First-principles data

When tetragonal strontium zinc germanide SrZnGe3 (I4mm) is calculated with r²SCAN, the nearest-neighbour Zn–Ge distance is 2.51 angstrom and the nearest-neighbour Sr–Ge distance is 3.38 angstrom.

We ran r²SCAN on trigonal niobium vanadium tin carbide Nb3VSn2C2 (P3m1) and found that its nearest-neighbour V–C distance is 2.08 angstrom, its nearest-neighbour Nb–C distance is 2.19 angstrom, its nearest-neighbour V–Sn distance is 2.87 angstrom and its nearest-neighbour Nb–Sn distance is 2.98 angstrom.

We ran r²SCAN+rVV10 on monoclinic sodium manganese chromium telluride Na3MnCr2Te6 (C2/m) and found that its nearest-neighbour Cr–Te distance is 2.76 angstrom, its nearest-neighbour Mn–Te distance is 2.82 angstrom and its nearest-neighbour Na–Te distance is 3.14 angstrom.

We ran r²SCAN on triclinic Li4B9S9 (P-1) and found that its shortest B–B distance is 1.75 angstrom, its nearest-neighbour B–S distance is 1.76 angstrom and its nearest-neighbour Li–S distance is 2.34 angstrom.

When orthorhombic intermetallic NiCu5Al6 (Cmmm) is calculated with r²SCAN, the nearest-neighbour Ni–Al distance is 2.50 angstrom and the nearest-neighbour Cu–Al distance is 2.53 angstrom.

When triclinic C15H9NO4S (P-1) is calculated with r²SCAN+rVV10, the nearest-neighbour C–S distance is 1.74 angstrom.

When C38H32O4Si4 (P-1) is calculated with r²SCAN+rVV10, the nearest-neighbour H–C distance is 1.08 angstrom, the shortest C–C distance is 1.39 angstrom and the nearest-neighbour Si–O distance is 1.63 angstrom.

When orthorhombic intermetallic Hf6VRh5 (Pmmn) is calculated with r²SCAN, the nearest-neighbour Hf–Rh distance is 2.65 angstrom and the nearest-neighbour Hf–V distance is 2.84 angstrom.

When monoclinic yttrium silver oxide YAg2O4 (C2/c) is calculated with r²SCAN, the nearest-neighbour Ag–O distance is 2.00 angstrom and the nearest-neighbour Y–O distance is 2.37 angstrom.

We ran r²SCAN on Ba2Ag4AuZn3 (P-4m2) and found that its nearest-neighbour Ag–Zn distance is 2.63 angstrom, its nearest-neighbour Ag–Au distance is 2.77 angstrom and its nearest-neighbour Ba–Au distance is 3.49 angstrom.

When rhombohedral lanthanum cobalt silicide La2Co2Si (R-3m) is calculated with r²SCAN+rVV10, the nearest-neighbour Co–Si distance is 2.34 angstrom and the nearest-neighbour La–Co distance is 2.86 angstrom.

When tetragonal intermetallic Mg2Ru2Ga (P4/mbm) is calculated with r²SCAN, the shortest Ru–Ru distance is 2.42 angstrom, the nearest-neighbour Ru–Ga distance is 2.46 angstrom and the nearest-neighbour Mg–Ru distance is 2.75 angstrom.